Computed values

Pm-3n Mo3Ge(111) on Fm-3m Cu(111), fit 3 was studied in r²SCAN+rVV10, where its work of separation equals 3.58 J/m², its shortest distance across equals 2.55 Å and its contact potential equals -0.766 eV.
Within r²SCAN+rVV10, a TaN(10-11) (P-62m)/ScS(100) (Fm-3m) stack is found to have a work of separation of 1.92 J/m², a shortest distance across of 2.13 Å and a contact potential of 1.34 eV.